## 4H-SiC (P63mc), B on C's site next to interstitial F, 4H polytype, charge +1, spin 1/2, on the quasi-cubic site of C, about Cs symmetry, nucleus: C with 4 Si at 1.84 to 1.91 Å, 2.92 Å from the atom with the most spin
r2SCAN on HSE06 geometries results
remark: in a test radical the isotropic part was over 25% off the all-electron value
isotropic ¹³C hyperfine coupling a: 31.0 MHz
axial ¹³C hyperfine coupling b (A∥ = a + 2b): 11.4 MHz